Simulation summary

We ran DFT-r2SCAN on the (001) facet of RhTa (space group Pmma, #51) (4.8 Å thin film) and found that its WF is 4.76 eV.
We ran DFT-HSE06 on bismuth on the niobium site in scheelite yttrium orthoniobate (with 10% bismuth) and found that its cell parameter a is 5.197 Å, its cell length c is 11.00 Å, its average bond length at the dopant site (4 nearest neighbors) is 1.992 Å and its per-atom volume change ΔV/V0 is 0.578 %.
We ran DFT-PBEsol on Tl2MgSiSe4 (space group I-42m, #121) and found that its hole conductivity effective mass (directional harmonic mean) is 0.506 mₑ, its modulus of rigidity (Hill average) is 13.06 GPa, its Young's modulus (Voigt–Reuss–Hill average) is 34.40 GPa, its second-order elastic constant C11 is 47.58 GPa and its second-order elastic constant C12 is 19.42 GPa.
When the (001) surface of Sc5S2 (space group C2/c) (15.5 Å film) is calculated with MACE-MPA-0 (machine-learned potential), the γ_surf is 1.13 J/m^2.
When the (101) facet of IrTaCa (space group P4/nmm, #129) (3.7 Å thin film) is calculated with optPBE-vdW, the WF is 3.78 eV.
When antimony on the tin site (site 2 of 3) in Sn4IrRh3Ba2 (space group P-4m2, #115) (1-in-16 replacement) is calculated with r2SCAN+rVV10+SOC (remark: doubtful: it includes the strain energy of another functional's geometry), the substitution energy E_sub is -0.23 eV.
When a free-standing 2D crystal of ordered GaTe0.375Se0.625 is calculated with mBEEF (remark: doubtful), the E_vac − E_VBM is 5.98 eV.
We ran PBE0 on ordered Mg0.75Hg0.25Te (space group P-43m, #215) and found that its calculated energy band gap is 2.56 eV.
We ran DFT-PBEsol on a neutral Ru-on-Co antisite (next to 9 Co and 3 Ru) in RuCo2Ni (space group P3m1) (36-atom cell) and found that its D(E) averaged from about 0.4 eV below to about 0.4 eV above EF is 1.221 states/eV per atom, its near-EF spin polarization is -18.90 %, its total magnetization of the cell is 26.66 μ_B and its maximum spin magnetic moment on a single atom is 1.705 μ_B.
When a neutral sulfur monovacancy (site 2 of 2) in a sheet of Pt3TeS4Se (36-atom supercell, referenced to the pure elements) is calculated with r2SCAN+rVV10, the energy of formation is 2.07 eV.
We ran r2SCAN+SOC on RuUB4 (space group Cmmm, #65) and found that its D(E) averaged from about 0.4 eV below to about 0.4 eV above EF is 0.805 states/eV per atom.
When phosphorus on the carbon site (next to 1 Al) in Al3Y5C4 (space group P4/mbm, #127) (1-in-16 replacement) is calculated with BLYP (remark: doubtful: it includes the strain energy of another functional's geometry), the substitution energy E_sub is -0.47 eV.
When Y substituting for Zr in Hf3ZrS7Te (space group P3m1) (1 in 4) is calculated with r2SCAN-L (remark: doubtful: it includes the strain energy of another functional's geometry), the substitution energy E_sub is -0.33 eV.
When a free-standing 2D crystal of MoSSe (space group Pmma, #51) (1-layer slab) is calculated with r2SCAN+D3(BJ), the E_f is -0.82 eV/atom.
When phosphorus on the carbon site in ytterbium nickel borocarbide (YbNi2B2C) (space group I4/mmm, #139) (1-in-5 replacement) is calculated with DFT-HSE06, the substitution energy E_sub is 0.64 eV.
When GaIn2Te3 (space group P-3m1, #164) is calculated with DFT (LDA) (remark: doubtful), the D(E) averaged from about 0.4 eV below to about 0.4 eV above EF is 0.447 states/eV per atom.
When BiHg4Ba4K4Sb3 (space group P-43m, #215) is calculated with DFT-PBEsol (remark: doubtful), the average high-frequency dielectric constant is 18.69 and the static refractive index n(0) averaged over directions is 4.323.
When fluorine on the chlorine site in Sb4O5Cl2 (space group P21/c, #14) (1-in-8 replacement) is calculated with DFT-HSE06, the cell parameter a is 6.352 Å, the b-axis length is 5.177 Å, the cell length c is 13.65 Å, the ⟨dNN⟩ at the dopant site is 2.013 Å and the per-atom volume change ΔV/V0 is -1.668 %.
When AuPd2Ca4 (space group R-3m, #166) is calculated with DFT-r2SCAN, the D(E) averaged from about 0.4 eV below to about 0.4 eV above EF is 0.489 states/eV per atom.
We ran DFT-PBEsol on ordered Ba0.5Sr0.5AgSbSe3 (space group Pm, #6) and found that its incompressibility is 41 GPa.
When Tl3Cs2Br5 (space group C2/m, #12) is calculated with DFT-PBEsol, the E_f is -1.28 eV/atom.
We ran DFT-PBEsol on Ga substituting for C in MnHgC4N4Se4 (space group I-4) (1 in 8) and found that its total magnetization of the cell is 7 μ_B and its maximum spin magnetic moment on a single atom is 3.856 μ_B.
We ran DFT-HSE06 on the (001) facet of TeSe (space group P212121, #19) (11.0 Å thin film) (remark: doubtful) and found that its D(E) averaged from about 0.2 eV below to about 0.2 eV above EF is 0.207 states/eV per atom.
When Ag2AuMg3 (space group P-3m1, #164) is calculated with r2SCAN+SOC, the D(E) averaged from about 0.4 eV below to about 0.4 eV above EF is 0.258 states/eV per atom.